DFT-r2SCAN gives an O atom (bonded to 3 In; 2.83 Å from the defect) at an O vacancy (charge 0; the missing O was bonded to 2 In and 1 Ga; nearest metals Ga at 1.7 Å, In at 1.9 Å, In at 2.7 Å, In at 3.5 Å and In at 3.6 Å) in amorphous InGaZnO4 (remark: such values missed their lab check; a learned potential made the glass) a nuclear quadrupole coupling constant C_Q of ¹⁷O of 5.25 MHz and an asymmetry parameter η of the electric field gradient tensor of 0.61.

DFT-r2SCAN gives Cl_O in amorphous In-Ga oxide (In:Ga = 1:1) (O site with d(O–Ga) = 1.83 Å and d(O–In) = 2.09, 2.10 Å in the defect-free cell, εF at CBM, μ = ½E(Cl2) and ½E(O2)) (remark: a learned potential made the glass; not checked against measurements; one site in one model; the ion has left its site, so it's more like an interstitial near a neutral vacancy) a defect formation energy, q = -1 of 3.06 eV.

transition-state theory on HSE06-D3(BJ)//r2SCAN+rVV10 predicts that H2 adsorbed on amorphous Al2O3 with 7.2 OH per nm², carrying the product of MoF6 → MoF5* + F* (with one of the surface's O pulled off it and onto the Mo in the product's settled form, so that the unit has no bond to the surface) (1.11 nm² periodic slab, gas held at 10 Pa) (remark: not checked against measurements; one patch of a glass that a learned potential made; the precursor's own reaction is doubtful; the slab has a lower form) has a log10(θ) at adsorption-desorption equilibrium for the intact molecule, 250 °C, reactions ignored of -8.1.

scalar-relativistic MP2 predicts that a pair of neutral Al and Ag atoms in vacuum (state: lowest found, energy reference: free atoms) (remark: not checked against measurements) has a V(r = 0.2 Å) of 10965.9 eV, a V(r = 0.25 Å) of 6730.2 eV, a V(r = 0.3 Å) of 4437.4 eV, a V(r = 0.35 Å) of 3096.9 eV, a V(r = 0.4 Å) of 2204.5 eV and a V(r = 0.45 Å) of 1581.3 eV.